Within PBE, MnFeCo in I4mm, #107 (remark: doubtful) is found to have a mean distance from Co to its 12 nearest neighbours of 2.481 Å.
Within PBEsol, MnCoPt2Pd2Ni2 in Pmmm, #47 (m/n superlattice, m = 1, n = 1) is found to have a mean distance from Co to its 12 nearest neighbours of 2.627 Å.
Within PBE, CoIrNi2Cu4 in Pm, #6 (m/n superlattice, m = 1, n = 1) is found to have a mean distance from Co to its 12 nearest neighbours of 2.572 Å and a mean distance from Ir to its 12 nearest neighbours of 2.579 Å.